Simulation summary

When ZnHgTe2 [R3m] is calculated with r2SCAN+rVV10, the rms displacement of Hg along c at 298 K is 0.194 angstrom, the 298 K rms displacement ⟨u_⊥c²⟩^(1/2) of mercury atoms is 0.207 angstrom, the rms displacement of Zn along c at 298 K is 0.151 angstrom, the 298 K rms displacement ⟨u_⊥c²⟩^(1/2) of zinc atoms is 0.143 angstrom, the rms displacement of Te along c at 298 K is 0.141 angstrom and the 298 K rms displacement ⟨u_⊥c²⟩^(1/2) of tellurium atoms is 0.146 angstrom. When Al2Ba2O5 deposited on 1L MoS2 is calculated with r²SCAN (remark: a learned potential made the glass; this method failed its lab check), the insulator density is 4.263 g/cm3 and the high-frequency dielectric constant of the insulator is 2.956. We ran r2SCAN+U on Mn2FeO4 [C2/c] and found that its mean Mn Bader volume is 9.9 Å3, its mean Fe Bader volume is 7.7 Å3 and its mean O Bader volume is 12.7 Å3. We ran r2SCAN with hybrid band edges on Ba0.9Ti0.1O1.1 deposited on GaN (remark: a learned potential made the glass; this method failed a lab check: barrier for electrons) and found that its electron tunneling barrier is 1.218 eV. We ran r²SCAN on SnAu2Ag5 [Pbam] and found that its electric field gradient Vzz at Au is -3.86 ×10²¹ V/m², its gold electric field gradient (EFG) asymmetry parameter is 0.33, its Au quadrupolar coupling magnitude is 51.1 MHz and its maximum gold nuclear quadrupole resonance (NQR) frequency is 26.0 MHz. We ran r²SCAN on Sn2MgBa3O9 [P-3m1] and found that its spin-wave stiffness is 904 meV Å² and its exchange stiffness constant is 3.4 pJ/m. We ran r²SCAN on Mo2AgLaO8 [I-4] and found that its rms displacement of Ag along c at 298 K is 0.110 angstrom, its 298 K rms displacement ⟨u_⊥c²⟩^(1/2) of silver atoms is 0.126 angstrom, its rms displacement of La along c at 298 K is 0.081 angstrom, its 298 K rms displacement ⟨u_⊥c²⟩^(1/2) of lanthanum atoms is 0.081 angstrom, its rms displacement of Mo along c at 298 K is 0.096 angstrom and its 298 K rms displacement ⟨u_⊥c²⟩^(1/2) of molybdenum atoms is 0.081 angstrom. We ran r2SCAN + SOC on brackebuschite (Pb2MnV2O9H) and found that its mL(Mn) with the spin axis along [1 0 0.31] is -0.016 μ_B and its Mn orbital moment for magnetization along the b axis is -0.011 μ_B. We ran r2SCAN + SOC on NiCoYP2 [I-4m2] and found that its MCA constant is -0.0034 MJ/m³ and its magnetic anisotropy energy (MAE) is -0.0015 meV per magnetic atom. When a Gd_Sr center in CuSrAs [P63/mmc] (under the most favorable growth conditions for the defect) is calculated with r2SCAN with HSE06 band edges (remark: further charges may be stable), the formation energy (charge +1, Fermi level at VBM) is 0.79 eV and the formation energy (charge 0, Fermi level at VBM) is 1.21 eV. We ran r2SCAN with HSE06 band edges on a K_Ba center in SrBa2O3 [Immm] (under the most favorable growth conditions for the defect) and found that its formation energy (charge 0, Fermi level at VBM) is 0.71 eV. When Rb3Fe2H9 [P63/mmc] is calculated with HSE, the calculated smallest valence-to-conduction band separation at the same k-point is 2.98 eV.